DFT results

PBEsol run on In2Ga5AlP8 in P3m1, no. 156, v_{P}[0] center (site 6 of 8), vs. pure elements, 48 atoms/cell finished: ΔE_f = 3.0 eV
PBEsol run on Pd3Ni in P4/mmm, no. 123, v_{Pd}[0] center (next to 12 Pd), palladium-rich, 32 atoms/cell finished: ΔE_f = 1.6 eV
r²SCAN run on Ca3Au8Sn3 in P-1, no. 2, Sn_{Ca}[0] center (next to 12 Au and 4 Sn), vs. pure elements, 28 atoms/cell finished: ΔE_f = 2.7 eV
r2SCAN+rVV10 run on Al2Ti2GeO9 in C2/m, no. 12, O_{i}[0] center, vs. pure elements, 56 atoms/cell (remark: doubtful: the cell isn't fully relaxed) finished: ΔE_f = 1.4 eV